Simulation summary

Q: What does r2SCAN+rVV10 give for Bi2Ge2S7 (P1)?
A: The density ρ is 4.43 g/cm^3, the formation energy ΔEcp relative to the most competing phases is 108 meV atom⁻¹ and the E_coh is 3.48 eV per atom.

Q: What does r²SCAN give for WMgK4N4 (I222, #23)?
A: The density ρ is 3.75 g/cm^3, the formation energy ΔEcp relative to the most competing phases is 45 meV atom⁻¹ and the E_coh is 3.76 eV per atom.

Task: estimate the r²SCAN result for CoPd2Pt2 (P2/m).
Answer: density ρ 15.12 g/cm^3, formation energy ΔEcp relative to the most competing phases 44 meV atom⁻¹, E_coh 4.92 eV per atom and density of states at the Fermi energy 0.79 per eV per atom

Task: estimate the r²SCAN result for Sc5O3N3 (Cmcm, #63).
Answer: density ρ 4.21 g/cm^3, formation energy ΔEcp relative to the most competing phases 86 meV atom⁻¹ and E_coh 6.77 eV per atom

Task: estimate the r²SCAN result for CoFe3Zr2 (R-3m, #166).
Answer: density ρ 7.66 g/cm^3, formation energy ΔEcp relative to the most competing phases 24 meV atom⁻¹, E_coh 5.22 eV per atom and density of states at the Fermi energy 0.70 per eV per atom

Task: estimate the r2SCAN+rVV10 result for In9HgNa7Se18 (P312, #149).
Answer: density ρ 5.56 g/cm^3, formation energy ΔEcp relative to the most competing phases 15 meV atom⁻¹ and E_coh 3.23 eV per atom

Q: What does r²SCAN give for CrMg2N3 (P-1, #2)?
A: The density ρ is 4.13 g/cm^3, the formation energy ΔEcp relative to the most competing phases is 130 meV atom⁻¹, the E_coh is 4.29 eV per atom and the density of states at the Fermi energy is 0.24 per eV per atom.

Q: What does HSEsol give for Hf2Ti9SbO24 (P2)?
A: The density ρ is 5.71 g/cm^3 and the formation energy ΔEcp relative to the most competing phases is 49 meV atom⁻¹.

Task: estimate the r2SCAN+rVV10 result for ZnLi6Si3Te2Se8 (C2, #5).
Answer: density ρ 3.80 g/cm^3, formation energy ΔEcp relative to the most competing phases 16 meV atom⁻¹ and E_coh 3.53 eV per atom

Q: What does BEEF-vdW give for Pd2RhCa3Li3 (P-62m, #189)?
A: The density ρ is 3.97 g/cm^3 and the density of states at the Fermi energy is 0.41 per eV per atom.

Q: What does r²SCAN give for WNa2O4 (Fddd, #70)?
A: The density ρ is 4.62 g/cm^3, the formation energy ΔEcp relative to the most competing phases is 46 meV atom⁻¹ and the E_coh is 5.36 eV per atom.

Task: estimate the r2SCAN+U+rVV10 result for Fe6O7 (C2, #5).
Answer: density ρ 5.24 g/cm^3